First-principles data

Crystal  Space group  System  Theory  Remark  Result
GaSb0.889As0.111  F-43m  random alloy  HSE06  -  computed band gap Eg 0.8 eV
TaW3 intermetallic  Cmcm, #63  (110) face, outermost layer TaW, subsurface 2 W  r2SCAN  -  surface energy per unit area 3.6 J/m2
Ba3Hf2O7 (barium hafnium oxide)  I4/mmm, #139  interstitial H (H_i), in the growth that favours it most  r2SCAN with HSE06 band edges  -  formation energy at the VBM for charge state +1 -1.62 eV; formation energy at the VBM for charge state -1 4.92 eV
Nd(SO4)(OH)  P21/c  Ca on Nd's site  r2SCAN with HSE06 band edges  further charges may be stable  ZPL energy for electron capture by the 0 charge state 5.54 eV; Franck-Condon shift dFC for capture of an electron by a center of charge 0 1.79 eV; average phonon energy for electron capture in charge state 0 71 meV; classical barrier for nonradiative electron capture in the 0 charge state 1.95 eV; luminescence band maximum for radiative capture of an electron by the defect with charge 0 3.74 eV; FWHM at room temperature of the luminescence from electron capture by a centre of charge 0 0.90 eV
CsCl-type IrGa  -  (111) face, outermost layer Ir, subsurface Ga  r2SCAN  -  workfunction 4.8 eV
SrCaSn  Pnma  Li on Ca's site, in the growth that favours it most  r2SCAN with HSE06 band edges  -  defect formation energy E^f for a mid-gap Fermi level 0.16 eV
Ba4Ir3O10 (barium iridium oxide)  Cmce, #64  neutral vacant Ba site (Va_Ba), site 8f at 0 0.04 0.36, Ba-rich  r2SCAN  -  E_f 6.2 eV
Ag2HgGeS4  Pc, #7  La substituting for Hg (La_Hg)  r2SCAN with HSE06 band edges  -  (0/+1) charge transition level above the VBM 1.52 eV; (0/+1) charge transition level below the CBM 0.01 eV